| compound | theory | remark | result |
|---|---|---|---|
| AlN(11-20) (P63mc) deposited on ScAl3N4(010) (Cm) [wurtzite (11-20)] | r2SCAN+rVV10 with HSE06 band edges | - | valence band offset ΔEv (positive if lower in ScAl3N4) -0.105 eV; conduction band offset ΔEc (positive if lower in ScAl3N4) 0.499 eV |
| I41/a HfGeO4(001) on I-42m Zr3GeO8(001) | r2SCAN+rVV10 with HSE06 band edges | - | valence band offset ΔEv (positive if lower in Zr3GeO8) -0.236 eV; conduction band offset ΔEc (positive if lower in Zr3GeO8) 0.292 eV |
| RbTbSe2(0001) (R-3m) deposited on MoSe2(0001) (P63/mmc) | r2SCAN+rVV10 with HSE06 band edges | 4f levels left out | valence band offset ΔEv (positive if lower in MoSe2) 1.05 eV; conduction band offset ΔEc (positive if lower in MoSe2) 2.19 eV |
| Li2S(110) (Fm-3m) deposited on CdTe(110) (F-43m) | r2SCAN+rVV10 with HSE06 band edges | - | valence band offset ΔEv (positive if lower in CdTe) -1.19 eV; conduction band offset ΔEc (positive if lower in CdTe) 1.84 eV |
| NbRuSb(110) (F-43m) deposited on Cu2SiSe3(010) (Cc) | r2SCAN+rVV10 with HSE06 band edges | - | valence band offset ΔEv (positive if lower in Cu2SiSe3) 0.0366 eV; conduction band offset ΔEc (positive if lower in Cu2SiSe3) -0.383 eV |
| P21/c Ag2SiS3(001) on Pn-3m SiC2N4(110), fit 2 | r2SCAN+rVV10 with HSE06 band edges | - | valence band offset ΔEv (positive if lower in SiC2N4) 2.40 eV; conduction band offset ΔEc (positive if lower in SiC2N4) -0.651 eV |
| TlCl(110) (Pm-3m) deposited on TlBr(110) (Pm-3m) | r2SCAN+rVV10 with HSE06 band edges | - | valence band offset ΔEv (positive if lower in TlBr) -0.377 eV; conduction band offset ΔEc (positive if lower in TlBr) 0.0381 eV |
| CaGeN2(110) (I-42d) deposited on RbTmO2(0001) (R-3m), coincidence cell 2 | r2SCAN+rVV10 with HSE06 band edges | 4f levels left out | valence band offset ΔEv (positive if lower in RbTmO2) -1.99 eV; conduction band offset ΔEc (positive if lower in RbTmO2) -3.10 eV |
| I-42d AgGaSe2(101) on C2/m AlWO4(20-1) | r2SCAN+rVV10 with HSE06 band edges | - | valence band offset ΔEv (positive if lower in AlWO4) 1.62 eV; conduction band offset ΔEc (positive if lower in AlWO4) 0.676 eV |
| MgGeAs2(110) (I-42d) deposited on GaAs(110) (F-43m) | r2SCAN+rVV10 with HSE06 band edges | - | valence band offset ΔEv (positive if lower in GaAs) -0.330 eV; conduction band offset ΔEc (positive if lower in GaAs) -0.123 eV |
| Cu2ZnGeSe4(001) (I-42m) deposited on BaSnO3(100) (Pm-3m) | r2SCAN+rVV10 with HSE06 band edges | - | valence band offset ΔEv (positive if lower in BaSnO3) 1.29 eV; conduction band offset ΔEc (positive if lower in BaSnO3) -0.498 eV |
| GdTaO4(010) (P2/c) deposited on LuTaO4(010) (P2/c) | r2SCAN+rVV10 with HSE06 band edges | 4f levels left out | valence band offset ΔEv (positive if lower in LuTaO4) -0.00407 eV; conduction band offset ΔEc (positive if lower in LuTaO4) -0.110 eV |